DFT-PBEsol gives the neutral Si vacancy in MgZn<sub>3</sub>Si<sub>2</sub>O<sub>8</sub> (space group C2) (supercell of 28 atoms) a net spin magnetization integrated over the cell of 4 μB and a largest single-site spin moment (m<sub>max</sub>) of 0.680 μB.

PBEsol+D3 gives a H atom occupying an O lattice site (6-fold site) in BaMgO<sub>2</sub> (space group P4/nmm) (substituted fraction x = 1/16) (remark: doubtful) a net spin magnetization integrated over the cell of 0.001 μB and a largest single-site spin moment (m<sub>max</sub>) of 0.000 μB.

DFT-r2SCAN gives a Ni atom occupying a Mn lattice site (3-fold site) in Mn<sub>6</sub>B<sub>2</sub>Si (space group Immm) (substituted fraction x = 1/24) (remark: doubtful: the cells may be in different spin or electronic states, so their differences needn't come from the stated change) a net spin magnetization integrated over the cell of 38.56 μB.

DFT-r2SCAN predicts that a Pd atom occupying a Rh lattice site in K<sub>4</sub>RhO<sub>5</sub> (space group I4) (substituted fraction x = 1/4) (remark: doubtful: two programs disagree under PBEsol) has a net spin magnetization integrated over the cell of 11 μB.

DD-RSH-CAM gives the neutral N vacancy (site 3 of 4) in InAlN<sub>2</sub> (space group Pmn2<sub>1</sub>) (supercell of 32 atoms) (remark: doubtful) a net spin magnetization integrated over the cell of 1 μB.

DFT-PBEsol predicts that a neutral Mg-on-Ga antisite defect in Mg<sub>2</sub>Ga<sub>3</sub>AlO<sub>8</sub> (space group R3m) (supercell of 28 atoms) has a net spin magnetization integrated over the cell of 1 μB and a largest single-site spin moment (m<sub>max</sub>) of 0.202 μB.

DFT-r2SCAN gives the neutral Ca self-interstitial in Ca<sub>6</sub>Sn<sub>2</sub>NF (space group Fm-3m) (supercell of 30 atoms) (remark: doubtful: the moment doesn't fit the electron count, so bands are partly filled on this k-mesh) a net spin magnetization integrated over the cell of 1.556 μB and a largest single-site spin moment (m<sub>max</sub>) of 0.160 μB.

DFT (LDA) gives Ga substituting for Al (13-fold site) in Mn3Al9Si (space group P63/mmc) (1 in 18) (remark: doubtful: the moment doesn't fit the electron count, so bands are partly filled on this k-mesh) a net spin magnetization integrated over the cell of 5.04 μB and a largest single-site spin moment (m<sub>max</sub>) of 0.928 μB.

PBEsol+D3(BJ) gives Cl substituting for Se (site 1 of 3) in Ga8Se3S5 (space group P1) (1 in 6) (remark: doubtful: the moment doesn't fit the electron count, so bands are partly filled on this k-mesh) a net spin magnetization integrated over the cell of 0.778 μB and a largest single-site spin moment (m<sub>max</sub>) of 0.085 μB.

PBE0-1/3 predicts that a Ti atom occupying a Cu lattice site in chalcopyrite copper aluminium ditelluride (substituted fraction x = 1/8) has a net spin magnetization integrated over the cell of 3 μB and a largest single-site spin moment (m<sub>max</sub>) of 1.752 μB.

MGGAC predicts that a neutral vacancy on the K sublattice (VK) in hexagonal K2ThF6 (space group P-62m, #189) (cell size N_atoms = 27) has a net spin magnetization integrated over the cell of 1.013 μB and a largest single-site spin moment (m<sub>max</sub>) of 0.162 μB.

DFT-r2SCAN predicts that an Y atom occupying a Ba lattice site in Ba<sub>2</sub>V<sub>2</sub>O<sub>7</sub> (barium divanadate) (space group C2/m) (Y doping level: 25%) has a net spin magnetization integrated over the cell of 1 μB and a largest single-site spin moment (m<sub>max</sub>) of 0.229 μB.

DFT-PBEsol predicts that a neutral Cu interstitial in Zr6CoCl15 (space group Im-3m) (44-atom cell) (remark: doubtful) has a net spin magnetization integrated over the cell of 0.352 μB and a largest single-site spin moment (m<sub>max</sub>) of 0.143 μB.

HISS gives a neutral interstitial H atom in W<sub>3</sub>VS<sub>5</sub>Se<sub>3</sub> (space group P3m1) (supercell of 36 atoms) a net spin magnetization integrated over the cell of 2 μB and a largest single-site spin moment (m<sub>max</sub>) of 0.797 μB.

DFT-r2SCAN gives a Mn atom occupying a Mo lattice site in orthorhombic molybdic anhydride (Mn doping level: 12.5%) a net spin magnetization integrated over the cell of 1 μB and a largest single-site spin moment (m<sub>max</sub>) of 0.786 μB.

AM05 predicts that a Ba atom occupying a Rb lattice site in RbNaMg<sub>2</sub>P<sub>2</sub> (space group P4mm) (substituted fraction x = 1/8) (remark: doubtful) has a net spin magnetization integrated over the cell of 0.497 μB and a largest single-site spin moment (m<sub>max</sub>) of 0.092 μB.